Crystal & System & Theory & Remark & ΔE$_{rxn}$ (separated reactants → separated products) [eV] \\
\hline
Si dangling bond backed by two O and one Si near the SiO$_2$/Si(111) interface & 1.4 Å into the amorphous SiO2 from interface 1, total charge 0, reaction: Si• + H2 → Si-H + H & LC-ωPBE & one path at one site in one model; an end point may not be fully relaxed; the same calculation in HSE06 missed its lab check & 0.61 \\
C adatom on the hollow site with a dangling bond and three Si back-bonds, near the SiO$_2$ interface on polar 4H-SiC faces (model 4) & 0.5 Å into the amorphous SiO2 from interface 1, the Si face, (0001), of 4H-SiC against SiO2, total charge 0, reaction: C• + H2 → C-H + H & RPBE & one path at one site in one model; the same calculation in HSE06 missed its lab check & 0.14 \\
Ga DB backed by three N atoms near the interface of Si$_3$N$_4$ with the polar faces of GaN & 0.6 Å into the GaN from interface 1, the Ga face, (0001), of GaN against Si3N4, total charge 0, reaction: Ga• + HF → Ga-F + H & r2SCAN+rVV10 & one path at one site in one model; an end point may not be fully relaxed; not checked against measurements & 0.10 \\